Simulation summary

α-Al2O3 [R-3c], Os on Al's site, charge +3, spin 1, about C1 symmetry, nucleus: Al with 6 O at 1.79 to 2.10 Å, 2.92 Å from the atom with the most spin | HSE06 | ²⁷Al nuclear quadrupole coupling constant (NQCC) -4.34 MHz | asymmetry of the EFG tensor 0.43 | atomic spin population (Voronoi partitioning) 0.004 electrons | site-projected net spin of s character (PAW sphere) 0.002 electrons | PAW-sphere p spin population of the atom 0.002 electrons